When ZrGe2O6 in No. 136 is calculated with G0W0 from r²SCAN, the calculated smallest vertical QP gap minus fundamental QP gap (G₀W₀ without e–h interaction) is 0.00 eV.
We ran G0W0 from r²SCAN on Mg6GeO8 in No. 225 and found that its calculated smallest vertical QP gap minus fundamental QP gap (G₀W₀ without e–h interaction) is 0.00 eV.
We ran G0W0 from r²SCAN on C22F14 in No. 12 and found that its calculated smallest vertical QP gap minus fundamental QP gap (G₀W₀ without e–h interaction) is 0.04 eV.
When BaSiO3 in No. 2 is calculated with G0W0 from r²SCAN, the calculated smallest vertical QP gap minus fundamental QP gap (G₀W₀ without e–h interaction) is 0.00 eV.